## Eu2AsI (R-3m)
r2SCAN results
atomic volume: 33.3 Å^3/atom

## SrGeIrO6 (P312)
HSE06 results
net magnetic moment μ: 0.00 μB/atom

## Na2GeP2Se6 (C2/m)
a fit to the RPA's screening (on r2SCAN's bands) results
reciprocal screening length: 1.15 Å⁻¹

## barium thorium oxide (Imma)
r2SCAN results
shear modulus of elasticity: 51 GPa
modulus of elasticity in tension: 133 GPa